Simulation summary

Task: estimate the HSE06 hybrid DFT result for a neutral missing silver atom (next to 5 Ag, 5 Al and 2 Y) in Ag7Al5Y in C2 (26-atom cell).
Answer: density of states N(E) averaged over approximately EF ± 0.4 eV 0.278 states/eV per atom

Q: What does AM05 give for Si2Ta2Ti in P4/mbm?
A: The density of states N(E) averaged over approximately EF ± 0.4 eV is 0.361 states/eV per atom.

Q: What does TM give for As5PY6 in C2/m?
A: The density of states N(E) averaged over approximately EF ± 0.4 eV is 0.106 states/eV per atom.

Q: What does mBEEF give for a platinum atom occupying a palladium lattice site in PdTe4Ti in P-3m1 (1 in 4)?
A: The density of states N(E) averaged over approximately EF ± 0.4 eV is 0.557 states/eV per atom.

Task: estimate the DFT (PBEsol) result for a carbon atom occupying an oxygen lattice site in eta-carbide-type Cu3OTi3 (1 in 4).
Answer: density of states N(E) averaged over approximately EF ± 0.4 eV 0.867 states/eV per atom

Q: What does HSE06 hybrid DFT give for a phosphorus atom occupying a silicon lattice site (site 1 of 8) in CGeSi8 in R3m (1 in 32)?
A: The density of states N(E) averaged over approximately EF ± 0.4 eV is 0.055 states/eV per atom.

Task: estimate the mTASK result for Al3In3Pt4 in Cm.
Answer: density of states N(E) averaged over approximately EF ± 0.4 eV 0.169 states/eV per atom

Q: What does DFT (PBEsol) give for FeGa4In in I4/mcm?
A: The density of states N(E) averaged over approximately EF ± 0.4 eV is 0.596 states/eV per atom, the spin polarization P close to the Fermi level is -31.42 % and the largest local spin magnetic moment μ_spin is 1.080 μ_B.

Q: What does r2SCAN meta-GGA give for an indium atom occupying a tin lattice site (6-fold site) in P2SbSn4 in R-3m (1 in 16) (remark: doubtful)?
A: The density of states N(E) averaged over approximately EF ± 0.4 eV is 0.345 states/eV per atom.

Q: What does DFT (PBEsol) give for a neutral nitrogen interstitial in Hf5NiSb3 in P6_3/mcm (36-atom cell)?
A: The density of states N(E) averaged over approximately EF ± 0.4 eV is 0.578 states/eV per atom.

Q: What does HSE06 hybrid DFT give for a beryllium atom occupying a cobalt lattice site in C15 Co2Ti (1 in 16)?
A: The density of states N(E) averaged over approximately EF ± 0.4 eV is 0.839 states/eV per atom.

Task: estimate the rev-vdW-DF2 result for 1T'-TaTe2.
Answer: density of states N(E) averaged over approximately EF ± 0.4 eV 0.410 states/eV per atom

Task: estimate the rVV10 result for an iron atom occupying a vanadium lattice site in 1T-S2V (25% Fe).
Answer: density of states N(E) averaged over approximately EF ± 0.4 eV 0.463 states/eV per atom, spin polarization P close to the Fermi level 23.27 %, total magnetization of the cell 0.957 μ_B and largest local spin magnetic moment μ_spin 0.464 μ_B

Q: What does DFT (PBEsol) give for GeLa2Ni4Sb3 in P-4m2?
A: The density of states N(E) averaged over approximately EF ± 0.4 eV is 0.532 states/eV per atom.

Q: What does r2SCAN meta-GGA give for a neutral missing zinc atom in CoRhTaZn in F-43m (32-atom cell)?
A: The density of states N(E) averaged over approximately EF ± 0.4 eV is 0.397 states/eV per atom, the spin polarization P close to the Fermi level is 66.69 %, the total magnetization of the cell is 6.234 μ_B and the largest local spin magnetic moment μ_spin is 1.194 μ_B.

Task: estimate the HSE06 hybrid DFT result for a neutral Mg vacancy (next to 12 Mg) in Mg3Zr in P4/mmm (48-atom cell).
Answer: density of states N(E) averaged over approximately EF ± 0.4 eV 0.541 states/eV per atom

Task: estimate the DFT (PBEsol) result for a gold atom occupying a ruthenium lattice site (site 4 of 4) in Co9CuRu4 in P3m1 (6.25% Au).
Answer: density of states N(E) averaged over approximately EF ± 0.4 eV 1.138 states/eV per atom, spin polarization P close to the Fermi level -17.35 %, total magnetization of the cell 47.4 μ_B and largest local spin magnetic moment μ_spin 1.701 μ_B

Task: estimate the DFT (PBEsol) result for a neutral C vacancy (site 1 of 2) in Zr4VC2N3 in Imm2 (30-atom cell).
Answer: density of states N(E) averaged over approximately EF ± 0.4 eV 0.372 states/eV per atom

Task: estimate the DFT (PBEsol) result for a cadmium atom occupying a magnesium lattice site (next to 2 Ag, 9 Mg and 3 Rh) in AgMg3Rh in C2/c (1 in 18).
Answer: density of states N(E) averaged over approximately EF ± 0.4 eV 0.389 states/eV per atom

Q: What does r2SCAN+SOC give for Ba2IrO4 in I4/mmm?
A: The density of states N(E) averaged over approximately EF ± 0.4 eV is 0.378 states/eV per atom.

Q: What does SOGGA11 give for a neutral missing aluminum atom (site 1 of 3) in Al5Ru6Ti in I4/mmm (24-atom cell)?
A: The density of states N(E) averaged over approximately EF ± 0.4 eV is 0.873 states/eV per atom.

Q: What does r2SCAN+SOC give for neutral germanium on the palladium site in GeHfPd in P6_3mc (36-atom cell)?
A: The density of states N(E) averaged over approximately EF ± 0.4 eV is 0.295 states/eV per atom.

Task: estimate the r2SCAN meta-GGA result for Co3Ge2Sn in P6/mmm.
Answer: density of states N(E) averaged over approximately EF ± 0.4 eV 0.438 states/eV per atom

Q: What does DFT (PBEsol) give for a zirconium atom occupying an yttrium lattice site (14-fold site) in In2PtY6 in P-62m (1 in 18)?
A: The density of states N(E) averaged over approximately EF ± 0.4 eV is 1.320 states/eV per atom.

Q: What does r2SCAN meta-GGA give for a sodium atom occupying a strontium lattice site in Ca2SrZn2 in C2/m (1 in 5)?
A: The density of states N(E) averaged over approximately EF ± 0.4 eV is 0.791 states/eV per atom.

Task: estimate the optPBE-vdW result for TaPd in P4/nmm.
Answer: density of states N(E) averaged over approximately EF ± 0.4 eV 0.647 states/eV per atom

Task: estimate the r2SCAN+D3(BJ)-ATM result for a neutral missing gallium atom in Ga4ScV2 in I4/mmm (28-atom cell).
Answer: density of states N(E) averaged over approximately EF ± 0.4 eV 0.610 states/eV per atom

Task: estimate the rMS-RPBEl result for AsAuPd5 in P4/mmm.
Answer: density of states N(E) averaged over approximately EF ± 0.4 eV 0.563 states/eV per atom

Task: estimate the TM result for Se6Sn5 in C2/m.
Answer: density of states N(E) averaged over approximately EF ± 0.4 eV 0.395 states/eV per atom

Task: estimate the HSE06 hybrid DFT result for Cu3Ni2Pt in Cm.
Answer: density of states N(E) averaged over approximately EF ± 0.4 eV 0.502 states/eV per atom

Task: estimate the HSE06 hybrid DFT result for neutral molybdenum on the vanadium site (8-fold site) in IrMo5V6 in Immm (24-atom cell).
Answer: density of states N(E) averaged over approximately EF ± 0.4 eV 0.423 states/eV per atom

Task: estimate the r2SCAN+D3(BJ)-ATM+SOC result for ScPt2Zn2Ga2 in R-3m.
Answer: density of states N(E) averaged over approximately EF ± 0.4 eV 0.391 states/eV per atom